Crystal & Space group & Functional & Cell volume per atom [Å³/atom] \\
\hline
europium cobalt beryllium silicide (Eu$_{2}$Co$_{6}$Be$_{9}$Si$_{2}$) & R$\bar{3}$m & PBE & 11.4 \\